{"compound": "Ge/MgO(100) (single adatom, bare surface)", "method": "r²SCAN+rVV10", "adatom–O bond length (shortest) at the lowest-barrier diffusion transition state [Å]": 2.19, "saddle-point height over the outermost atom of the clean surface, lowest-energy hopping path [Å]": 1.89, "net atomic charge from Bader analysis at the saddle of the easiest hop [e]": -0.20, "magnitude of the Hirshfeld atomic spin population N↑ − N↓ of the adatom at the easiest hop's saddle point [Bohr magnetons]": 0.00}
{"compound": "amorphous InGaZnO_x (In/Ga/Zn molar ratio 3/1/2)", "system": "Ga atom (bonded to 4 O; 3.75 Å from the defect) at two interstitial H from a split H2 (charge 0; as one H on metal and a hydroxyl; the metals nearest to either H are Zn at 1.6 Å, Zn at 1.9 Å, Ga at 2.3 Å, Zn at 2.5 Å and In at 2.7 Å)", "method": "HSE06 on r²SCAN geometries", "remark": "such values missed their lab check; a learned potential made the glass; includes a lasting rearrangement of the glass", "⁷¹Ga quadrupole coupling constant (C_Q) [MHz]": 11.9}
{"compound": "amorphous indium-gallium oxide (1:2 In:Ga)", "system": "Ga atom (bonded to 4 O at 1.85 to 1.88 Å), defect-free, quenched sample 5", "method": "DFT-r2SCAN", "remark": "such values missed their lab check; a learned potential made the glass", "⁷¹Ga quadrupole coupling constant (C_Q) [MHz]": -11.9, "EFG asymmetry parameter η": 0.32}
{"compound": "SiH3N(CH3)2 adsorbed on Si-terminated IrSi(011) (axes b < a < c) precovered with 7.6 Cl per nm²", "system": "1.57 nm² cell", "method": "r²SCAN+rVV10//rev-vdW-DF2", "remark": "the same calculation in rev-vdW-DF2 missed its lab check on clean surfaces; it may split as it lands; a pose with a barely broken bond is lower; an adsorbed state may be short-lived; it binds differently on the clean surface", "ΔΔE_ads vs. clean surface (positive = weaker binding) [eV]": 1.33}
{"compound": "the reaction CH3CH2I* → CH2CH2I* + H* on Ir(111) precovered with 2.9 CH2CHCH2 per nm²", "system": "1.03 nm² cell", "method": "rev-vdW-DF2", "remark": "this method missed its lab check on clean surfaces' barriers; the layer rearranges into a higher form than its reference, and a lower one may exist; further bonds break past the saddle", "forward barrier E_a,fwd, referenced to the adsorbed reactant [eV]": 0.34, "reverse reaction barrier with respect to separately adsorbed products [eV]": 0.31, "change in transition-state energy from the clean surface, with both energies relative to the gas [eV]": 0.47}
{"compound": "amorphous InGaZnO_x (In/Ga/Zn molar ratio 2/1/2)", "system": "In atom (with a share of the trapped electrons; neighbours O at 2.15, 2.18, 2.26, 2.28 and 2.41 Å; nearest metal In at 2.98 Å; 2.29 Å from the defect) at an O vacancy holding one H (charge -1; as H on metal; the missing O was bonded to 3 In and 1 Zn; nearest metals In at 1.8 Å, In at 2.2 Å, Zn at 2.2 Å, In at 2.3 Å and Zn at 3.7 Å)", "method": "HSE06 ΔSCF on r²SCAN geometries", "remark": "not checked against measurements; a learned potential made the glass; it may ionize in a larger cell; metals trap two of the electrons, and in HSE06 such forms are almost never as stable as charge +1; without the cell's charged background, about 0.2 eV higher per unit of positive charge", "In 3d core-level binding energy shift relative to the In average in the defect-free film [eV]": -0.35}
{"compound": "θ-Al2O3", "space_group": "C2/m", "system": "Ga on Al's site next to a vacancy of O, charge -1, spin 1/2, on the Al site with 4 O at a mean 1.77 Å and the O site with 3 Al at a mean 1.79 Å, about C1 symmetry, nucleus: O with 2 Al at 1.80 to 1.84 Å and 1 Ga at 1.91 Å, 4.36 Å from the atom with the most spin", "method": "DD-PBE0 on HSE06 geometries", "isotropic part of the ¹⁷O hyperfine tensor [MHz]": -63.4, "anisotropic ¹⁷O hyperfine coupling constant b (A∥ = a + 2b) [MHz]": -6.23, "¹⁷O quadrupolar coupling constant C_Q [MHz]": 2.64, "Voronoi spin population of the atom [electrons]": 0.041}
{"compound": "Ge(111), with one H on each top Ge atom, after adsorbing 0.8 HCl per nm²", "system": "1.25 nm² cell", "method": "r²SCAN+rVV10", "remark": "a rebuilt layer, which a real surface needn't reach; this method missed its lab check on level shifts", "vacuum level offset between the modified and unmodified surfaces (modified minus unmodified), referenced to the bulk-like region of the slab [eV]": 0.52}